{"formula": "Mn2FeTi3(PO4)6", "sg": "R3", "xc": "HSE06", "sizes of the largest moments within atomic spheres (Mn) [μB]": 4.36, "sizes of the largest moments within atomic spheres (Fe) [μB]": 3.47}